Computed values

r2SCAN meta-GGA run on amorphous ternary oxide containing indium and gallium in a mole ratio of 1 to 5, O atom (bonded to 1 In and 3 Ga at 1.88 to 2.21 Å), pristine, quenched model 6 (remark: such values missed their lab check; a learned potential made the glass) finished: nuclear quadrupole coupling constant C_Q of ¹⁷O = -2.35 MHz, asymmetry parameter of the nuclear quadrupole interaction = 0.72
r2SCAN meta-GGA run on amorphous ternary oxide containing indium and gallium in a mole ratio of 3 to 1, O atom (bonded to 3 In; 3.92 Å from the defect) at interstitial H (charge -1; as H on metal; nearest metals In at 1.8 Å, In at 1.9 Å, Ga at 2.8 Å, In at 3.1 Å and In at 3.4 Å) (remark: such values missed their lab check; a learned potential made the glass; usually not the lowest form at this charge) finished: nuclear quadrupole coupling constant C_Q of ¹⁷O = 5.15 MHz, asymmetry parameter of the nuclear quadrupole interaction = 0.38
LAK on r2SCAN geometries run on amorphous In-Ga-Zn oxide (In:Ga:Zn = 1:3:6), O atom (of a hydroxyl; neighbours Ga at 1.88 Å (which has 4 O), Zn at 2.03 Å (4 O); H at 0.985 Å; 0.99 Å from the defect) at interstitial H (charge -1; as a hydroxyl; nearest metals Zn at 2.2 Å, Zn at 2.4 Å, Ga at 2.4 Å, Zn at 2.7 Å and Zn at 2.8 Å) (remark: such values missed their lab check; a learned potential made the glass; metals trap two of the electrons, and in HSE06 such forms are almost never as stable as charge +1; includes a lasting rearrangement of the glass) finished: nuclear quadrupole coupling constant C_Q of ¹⁷O = -5.85 MHz, asymmetry parameter of the nuclear quadrupole interaction = 0.48
HSE06 on r2SCAN geometries run on amorphous ternary oxide containing indium and gallium in a mole ratio of 2 to 1, O atom (bonded to 4 In; 3.97 Å from the defect) at interstitial H (charge +1; as a hydroxyl; nearest metals In at 2.5 Å, In at 2.7 Å, In at 2.7 Å, In at 2.8 Å and In at 2.9 Å) (remark: such values missed their lab check; a learned potential made the glass) finished: nuclear quadrupole coupling constant C_Q of ¹⁷O = 2.86 MHz
r2SCAN meta-GGA run on amorphous ternary oxide containing indium and gallium in a mole ratio of 1 to 1, O atom (bonded to 1 In and 2 Ga; 2.53 Å from the defect) at interstitial H (charge +1; as a hydroxyl; nearest metals In at 2.7 Å, In at 2.7 Å, In at 2.8 Å, Ga at 3.0 Å and Ga at 3.4 Å) (remark: such values missed their lab check; a learned potential made the glass) finished: nuclear quadrupole coupling constant C_Q of ¹⁷O = 5.87 MHz, asymmetry parameter of the nuclear quadrupole interaction = 0.57
r2SCAN meta-GGA run on In-Ga-Zn oxide (amorphous, 2:3:1 metal atomic ratio), O atom (bonded to 1 In, 1 Ga and 1 Zn; 2.64 Å from the defect) at interstitial H (charge +1; as a hydroxyl; nearest metals Ga at 2.3 Å, Zn at 2.5 Å, In at 2.6 Å, Ga at 3.0 Å and In at 3.2 Å) (remark: such values missed their lab check; a learned potential made the glass; the sign means little, as η is near 1) finished: nuclear quadrupole coupling constant C_Q of ¹⁷O = 3.97 MHz, asymmetry parameter of the nuclear quadrupole interaction = 0.94
r2SCAN meta-GGA run on amorphous ternary oxide containing gallium and zinc in a mole ratio of 1 to 1, O atom (bonded to 2 Ga and 1 Zn; 2.63 Å from the defect) at an O vacancy holding two H (charge 0; as two H on metals; the missing O was bonded to 2 Ga and 1 Zn; nearest metals Ga at 1.8 Å, Zn at 2.0 Å, Zn at 3.0 Å, Zn at 3.1 Å and Ga at 3.2 Å) (remark: such values missed their lab check; a learned potential made the glass; includes a lasting rearrangement of the glass) finished: nuclear quadrupole coupling constant C_Q of ¹⁷O = 5.50 MHz, asymmetry parameter of the nuclear quadrupole interaction = 0.29
r2SCAN meta-GGA run on In-Ga-Zn oxide (amorphous, 1:4:1 metal atomic ratio), O atom (bonded to 1 In and 2 Ga; 3.59 Å from the defect) at an O vacancy holding one H (charge -1; as H on metal; the missing O was bonded to 1 In and 2 Ga; nearest metals Ga at 1.8 Å, Ga at 2.0 Å, In at 2.5 Å, Zn at 3.3 Å and Ga at 3.4 Å) (remark: such values missed their lab check; a learned potential made the glass; it may ionize in a larger cell; metals trap two of the electrons, and in HSE06 such forms are almost never as stable as charge +1) finished: nuclear quadrupole coupling constant C_Q of ¹⁷O = 5.31 MHz, asymmetry parameter of the nuclear quadrupole interaction = 0.33
LAK on r2SCAN geometries run on amorphous ternary oxide containing gallium and zinc in a mole ratio of 5 to 1, O atom (bonded to 2 Ga; 3.20 Å from the defect) at an O vacancy with one H 2.9 Å away (charge -1; as H on metal; the missing O was bonded to 3 Ga; the metals nearest to the vacant site are Ga at 1.5 Å, Ga at 1.6 Å, Ga at 2.1 Å, Ga at 3.1 Å and Ga at 3.5 Å) (remark: such values missed their lab check; a learned potential made the glass; metals trap two of the electrons) finished: nuclear quadrupole coupling constant C_Q of ¹⁷O = 4.81 MHz
r2SCAN meta-GGA run on amorphous ternary oxide containing indium and zinc in a mole ratio of 1 to 3, O atom (bonded to 2 In and 2 Zn; 3.14 Å from the defect) at an O vacancy holding one H (charge +1; as H on metal; the missing O was bonded to 3 In and 1 Zn; nearest metals In at 2.0 Å, In at 2.3 Å, Zn at 2.6 Å, In at 2.7 Å and In at 3.6 Å) (remark: such values missed their lab check; a learned potential made the glass) finished: nuclear quadrupole coupling constant C_Q of ¹⁷O = 2.74 MHz, asymmetry parameter of the nuclear quadrupole interaction = 0.35
HSE06 on r2SCAN geometries run on amorphous ternary oxide containing indium and zinc in a mole ratio of 1 to 5, O atom (bonded to 1 In and 3 Zn at 1.99 to 2.19 Å), pristine, quenched model 3 (remark: such values missed their lab check; a learned potential made the glass) finished: nuclear quadrupole coupling constant C_Q of ¹⁷O = -3.05 MHz
LAK on r2SCAN geometries run on amorphous In-Ga-Zn oxide (In:Ga:Zn = 2:1:3), O atom (neighbours Ga at 1.87 Å (which has 4 O), Zn at 2.00 Å (4 O), Zn at 2.01 Å (4 O), In at 2.23 Å (3 O); 3.14 Å from the defect) at an O vacancy holding one H (charge -1; as H on metal; the missing O was bonded to 2 In and 2 Zn; nearest metals Zn at 1.8 Å, Zn at 1.9 Å, In at 2.4 Å, In at 3.1 Å and Zn at 3.5 Å) (remark: such values missed their lab check; a learned potential made the glass; the structure isn't a minimum in HSE06; it may ionize in a larger cell; metals trap two of the electrons, and in HSE06 such forms are almost never as stable as charge +1) finished: nuclear quadrupole coupling constant C_Q of ¹⁷O = -2.18 MHz, asymmetry parameter of the nuclear quadrupole interaction = 0.56
LAK on r2SCAN geometries run on amorphous ternary oxide containing indium and gallium in a mole ratio of 1 to 2, O atom (bonded to 2 In and 1 Ga; 2.92 Å from the defect) at an O vacancy holding one H (charge -1; as H on metal; the missing O was bonded to 3 Ga; nearest metals Ga at 1.6 Å, In at 2.2 Å, Ga at 2.3 Å, Ga at 2.9 Å and Ga at 3.4 Å) (remark: such values missed their lab check; a learned potential made the glass; metals trap two of the electrons, and in HSE06 such forms are almost never as stable as charge +1) finished: nuclear quadrupole coupling constant C_Q of ¹⁷O = -3.73 MHz
HSE06 on r2SCAN geometries run on In-Ga-Zn oxide (amorphous, 3:2:1 metal atomic ratio), O atom (bonded to 2 In, 1 Ga and 1 Zn; 3.88 Å from the defect) at an O vacancy holding two H (charge +2; as one H on metal and a hydroxyl; the missing O was bonded to 2 In, 1 Ga and 1 Zn; nearest metals Zn at 1.8 Å, Ga at 1.9 Å, In at 2.8 Å, In at 2.8 Å and In at 3.2 Å) (remark: such values missed their lab check; a learned potential made the glass) finished: nuclear quadrupole coupling constant C_Q of ¹⁷O = 2.71 MHz
r2SCAN meta-GGA run on amorphous InGaZnO4 generated with a cooling rate of 3 K/ps, O atom (bonded to 1 In, 1 Ga and 2 Zn at 1.92 to 2.23 Å), pristine, quenched model 6 (remark: such values missed their lab check; a learned potential made the glass) finished: nuclear quadrupole coupling constant C_Q of ¹⁷O = 3.01 MHz, asymmetry parameter of the nuclear quadrupole interaction = 0.40
LAK on r2SCAN geometries run on amorphous ternary oxide containing indium and zinc in a mole ratio of 1 to 2, O atom (bonded to 1 In and 3 Zn; 3.42 Å from the defect) at an O vacancy (charge 0; the missing O was bonded to 2 In and 2 Zn; nearest metals Zn at 2.1 Å, Zn at 2.2 Å, In at 2.3 Å, In at 2.6 Å and Zn at 3.3 Å) (remark: such values missed their lab check; a learned potential made the glass) finished: nuclear quadrupole coupling constant C_Q of ¹⁷O = 1.45 MHz
r2SCAN meta-GGA run on amorphous ternary oxide containing indium and zinc in a mole ratio of 1 to 1, O atom (bonded to 4 In; 3.83 Å from the defect) at interstitial H (charge +1; as a hydroxyl; nearest metals Zn at 2.5 Å, Zn at 2.5 Å, In at 2.7 Å, In at 3.0 Å and In at 3.0 Å) (remark: such values missed their lab check; a learned potential made the glass) finished: nuclear quadrupole coupling constant C_Q of ¹⁷O = 2.47 MHz, asymmetry parameter of the nuclear quadrupole interaction = 0.61
LAK on r2SCAN geometries run on In-Ga-Zn oxide (amorphous, 3:1:1 metal atomic ratio), O atom (bonded to 3 In and 1 Ga; 3.48 Å from the defect) at interstitial H (charge -1; as a hydroxyl; nearest metals Ga at 2.4 Å, Zn at 2.5 Å, In at 2.6 Å, In at 2.8 Å and In at 2.9 Å) (remark: such values missed their lab check; a learned potential made the glass; it may ionize in a larger cell; metals trap two of the electrons, and in HSE06 such forms are almost never as stable as charge +1; includes a lasting rearrangement of the glass; the sign means little, as η is near 1) finished: nuclear quadrupole coupling constant C_Q of ¹⁷O = -1.46 MHz
HSE06 on r2SCAN geometries run on amorphous Ga-Zn oxide (Ga:Zn = 1:2), O atom (bonded to 3 Zn; 3.46 Å from the defect) at an O vacancy (charge +2; the missing O was bonded to 1 Ga and 3 Zn; nearest metals Zn at 2.3 Å, Zn at 2.8 Å, Zn at 3.3 Å, Zn at 3.3 Å and Zn at 3.6 Å) (remark: such values missed their lab check; a learned potential made the glass; includes a lasting rearrangement of the glass) finished: nuclear quadrupole coupling constant C_Q of ¹⁷O = 5.24 MHz
HSE06 on r2SCAN geometries run on In-Ga-Zn oxide (amorphous, 10:1:1 metal atomic ratio), O atom (bonded to 2 In and 1 Zn; 3.95 Å from the defect) at an O vacancy (charge 0; the missing O was bonded to 4 In; nearest metals In at 1.8 Å, In at 2.0 Å, In at 2.4 Å, In at 2.7 Å and In at 3.9 Å) (remark: such values missed their lab check; a learned potential made the glass) finished: nuclear quadrupole coupling constant C_Q of ¹⁷O = 3.14 MHz
LAK on r2SCAN geometries run on amorphous ternary oxide containing indium and zinc in a mole ratio of 2 to 1, O atom (bonded to 2 In and 2 Zn; 2.60 Å from the defect) at two interstitial H from a split H2 (charge 0; as one H on metal and a hydroxyl; the metals nearest to either H are Zn at 1.7 Å, In at 2.1 Å, In at 2.6 Å, In at 2.8 Å and In at 2.9 Å) (remark: such values missed their lab check; a learned potential made the glass) finished: nuclear quadrupole coupling constant C_Q of ¹⁷O = 1.07 MHz
r2SCAN meta-GGA run on In-Ga-Zn oxide (amorphous, 2:1:2 metal atomic ratio), O atom (bonded to 3 In at 2.07 to 2.09 Å), pristine, quenched model 5 (remark: such values missed their lab check; a learned potential made the glass) finished: nuclear quadrupole coupling constant C_Q of ¹⁷O = 3.27 MHz, asymmetry parameter of the nuclear quadrupole interaction = 0.53
r2SCAN meta-GGA run on amorphous ternary oxide containing indium and zinc in a mole ratio of 5 to 1, O atom (bonded to 3 In at 2.07 to 2.10 Å), pristine, quenched model 6 (remark: such values missed their lab check; a learned potential made the glass) finished: nuclear quadrupole coupling constant C_Q of ¹⁷O = 4.77 MHz, asymmetry parameter of the nuclear quadrupole interaction = 0.30
LAK on r2SCAN geometries run on amorphous Ga-Zn oxide (Ga:Zn = 2:1), O atom (bonded to 2 Ga and 2 Zn; 3.85 Å from the defect) at an O vacancy holding two H (charge +2; as one H on metal and a hydroxyl; the missing O was bonded to 2 Ga and 1 Zn; nearest metals Ga at 1.7 Å, Zn at 2.0 Å, Ga at 2.5 Å, Zn at 2.9 Å and Ga at 3.1 Å) (remark: such values missed their lab check; a learned potential made the glass; includes a lasting rearrangement of the glass) finished: nuclear quadrupole coupling constant C_Q of ¹⁷O = 2.66 MHz